Computed values

* O diffusion along the coincidence interface of Mo(110) with N-terminated wurtzite AlN(000-1), 6:5 coincidence cell, rotation angle 19.5°, AlN strained by 1.4% and -0.6%: PBEsol (remark: the same calculation in r2SCAN missed its lab check; an idealized interface) substitutional oxygen energy relative to the most stable oxygen state there 0.00 eV, ΔE(O_i) relative to the most stable O state there 0.31 eV
* amorphous phase of In-Ga-Zn-O with 10:1:1 cation stoichiometry, O atom (bonded to 2 In and 1 Ga; 2.94 Å from the defect) at an O vacancy with one H 2.7 Å away (charge -1; as H on metal; the missing O was bonded to 3 In; the metals nearest to the vacant site are Ga at 1.6 Å, In at 2.1 Å, In at 2.1 Å, In at 2.2 Å and In at 3.9 Å): r2SCAN (remark: not checked against measurements; a learned potential made the glass; it may ionize in a larger cell; metals trap two of the electrons, and in HSE06 such forms are almost never as stable as charge +1; without the cell's charged background, about 0.2 eV higher per unit of positive charge; with the core hole its sign may differ) O 1s binding energy shift in the initial-state approximation, relative to the O mean in the pristine film 0.03 eV, initial-state ΔBE(O 1s) vs. the same atom without the defect 0.09 eV
* hydroxylated wz-ZnO(0001) (5.6 μ-OH nm⁻²), N atom (in C3H10NOSn; bonded to 2 C and Sn, and to Zn of the surface) of the adsorbed product of the step O-SnMe(NMe2)2* + H2O → O-SnMe(NMe2)(OH)* + HNMe2 (earlier: SnMe(NMe2)3 binds at O-H and loses NMe2 as HNMe2), θ = 0.92 nm⁻²: r2SCAN ΔSCF on r2SCAN+rVV10 geometries (remark: not checked against measurements; the slab has an unscreened polarization field; the product may have lower forms) core-level N 1s binding-energy shift (relative to N bonded to 2 C and Sn in gaseous SnMe(NMe2)3) -1.46 eV, initial-state part of the N 1s shift (relative to N bonded to 2 C and Sn in gaseous SnMe(NMe2)3) -0.24 eV, final-state (screening) part of the N 1s shift (relative to N bonded to 2 C and Sn in gaseous SnMe(NMe2)3) -1.22 eV
* amorphous indium-gallium oxide (3:1 In:Ga), In atom (bonded to 5 O; 3.93 Å from the defect) at an O vacancy with one H 3.6 Å away (charge -1; as H on metal; the missing O was bonded to 3 In and 1 Ga; the metals nearest to the vacant site are Ga at 1.3 Å, In at 1.7 Å, In at 2.6 Å, In at 2.6 Å and In at 3.7 Å): HSE06 on r2SCAN geometries (remark: such values missed their lab check, which had only other elements; a learned potential made the glass; metals trap two of the electrons, and in HSE06 such forms are almost never as stable as charge +1) ¹¹⁵In C_Q -160 MHz
* hydrogen interstitial defect in a-In-Si-O, In/Si = 14/1, 152-atom model no. 4: r2SCAN (remark: a learned potential made the glass; not checked against measurements; the RPA puts such levels lower in energy) (+1/-1) transition level below the conduction band minimum (most stable site for each charge state, hydride only for charge -1) -1.56 eV
* amorphous gallium-zinc oxide (1:5 Ga:Zn), O atom (bonded to 1 Ga and 3 Zn; 3.69 Å from the defect) at an O vacancy holding two H (charge +2; as one H on metal and a hydroxyl; the missing O was bonded to 1 Ga and 3 Zn; nearest metals Ga at 1.7 Å, Zn at 2.1 Å, Zn at 2.1 Å, Zn at 2.3 Å and Zn at 3.4 Å): r2SCAN (remark: not checked against measurements; a learned potential made the glass; without the cell's charged background, about 0.2 eV higher per unit of positive charge; with the core hole its sign may differ) O 1s binding energy shift in the initial-state approximation, relative to the O mean in the pristine film -0.05 eV, initial-state ΔBE(O 1s) vs. the same atom without the defect -0.10 eV
* hydroxylated monoclinic ZrO2(-111), with 4.5 bridging OH per nm², C atom (bonded to 2 H, C and P) of intact adsorbed BuPO3H2, coverage 0.75 per nm²: HSE06 ΔSCF on r2SCAN+rVV10 geometries (remark: not checked against measurements; at best metastable, as a reacted form is lower) core-level C 1s binding-energy shift (relative to C bonded to 2 H, C and P in gaseous BuPO3H2) -0.83 eV
* GaMe3 adsorbed on bare Ru(10-10), coverage 1.09 per nm², reacted: split into GaCH3 (on Ru) and 2 × CH3 (on Ru), 2 Ga-C bonds opened: rev-vdW-DF2 (remark: the same calculation in r2SCAN+rVV10 missed its lab check; other products may be lower) reactive adsorption energy from the gas (negative if exothermic) -3.81 eV
* the reaction CH3CH2CH* → CH3CH2C* + H* on Mo/Si-terminated tetragonal MoSi2(110): harmonic transition-state theory on optB88-vdW//rev-vdW-DF2 (remark: the same calculation in rev-vdW-DF2 missed its lab check on barriers) log10 k_fwd (s⁻¹) at 200 °C 12.3, log10 k_fwd (s⁻¹) at 300 °C 12.5, log10 k_fwd (s⁻¹) at 400 °C 12.7, lg(k_rev/s⁻¹) at 300 °C, site-normalised, unit coverages 6.9
* amorphous Hf2Si2O5N2 network, reaction Si-O + H2 → Si-H + H-O of one molecule with one Si-O bond, site selected as typical, Si–O distance 1.63 Å, first shell of 1 O and 3 N for the attacked Si and 2 Si for the leaving O, Si–O–Si = 132°: r2SCAN+rVV10 (remark: a learned potential made the glass; the highest of 2 saddles; the attacked bond doesn't fully break; a higher saddle may lie on the way; the search may have missed a lower form) theoretical E_g (Γ point, TS) 3.08 eV
* Al1 Os1 in Pm-3m, vacancy-mediated migration of vanadium, substituting for Al, as a complex with a vacant Al site: r2SCAN (remark: not checked against measurements; a lower, disordered structure isn't counted; in the lowest pair an atom of Os has filled the Al vacancy and left its own site empty) solute–vacancy binding energy (positive = attractive) -0.02 eV
* aminated m-HfO2(001) carrying 3.8 μ2-NH2 and 3.8 μ2-OH per nm², band of the N-H stretch of NH bonded to two Hf and Mo (one mode per cell) at the reacting site after the step N-H* + MoO2Cl2 → N-MoO2Cl* + HCl, simulation cell of 1.1 nm²: rev-vdW-DF2 (remark: such values missed their lab check in r2SCAN+rVV10; the product may have lower forms) ν̃_harm 3374 cm-1
* zircon (ZrSiO4), F–vacancy complex (F_{O}–V_{Zr}), lowest-energy configuration for each charge state: HSE06 (remark: not checked against measurements) min eig(P_ij), elastic dipole tensor, q = -1, E_F − E_VBM = 0 (positive for expansion) -0.1 eV, intermediate principal value of the elastic dipole tensor (positive = expansive) for charge state -1, Fermi level at the VBM 10.0 eV, highest principal component of the elastic dipole tensor, P_max (charge state -1, Fermi level at the valence band maximum, positive for expansion of the host) 16.6 eV
* ligand redistribution SiH2I2(g) + Al(CH3)2Cl(g) → SiHClI2(g) + AlH(CH3)2(g): PW6B95-D3(BJ)//ωB97X-D3(BJ) (remark: not checked against measurements) enthalpy of reaction at 298 K 83.8 kJ mol⁻¹
* oxygen interstitial near the interface between orthorhombic Hf0.5Zr0.5O2(100) and amorphous SiO2, 1.6 Å into the orthorhombic Hf0.5Zr0.5O2 from interface 2, bonded to 2 Hf + 1 O + 1 Zr at charge +2, bonded to 1 Hf + 2 Zr at charge -2: HSE06 (remark: one site in one model; this method missed its lab check) position of the +1/0 level above the valence-band top of orthorhombic Hf0.5Zr0.5O2 1.03 eV, (+1/0) CTL below the CBM of orthorhombic Hf0.5Zr0.5O2 4.54 eV, E_t − E_v (+1/0), a-SiO2 1.46 eV, (+1/0) charge transition level below the CBM of amorphous SiO2 6.01 eV
* beta-Si3N4 in P63/m, Al–B complex (Al_{Si}–B_{Si}), charge -1, spin 1/2, about Cs symmetry, nucleus: Si with 4 N at 1.71 to 1.78 Å, 1.78 Å from the atom with the most spin: DD-PBE0 on HSE06 geometries (remark: the isotropic part lacks core polarization) isotropic part of the ²⁹Si hyperfine tensor 29.9 MHz, axial spin-dipolar term b of the ²⁹Si A-tensor (A∥ = a_iso + 2b) -0.48 MHz